{"formula": "YAgTeS", "sg": "Cmm2", "xc": "DFT (LDA)", "remark": "doubtful: it includes the strain energy of another functional's geometry", "E_mix (ref. YAgS2 and YAgTe2, both P-421m) [meV per atom]": 31.16}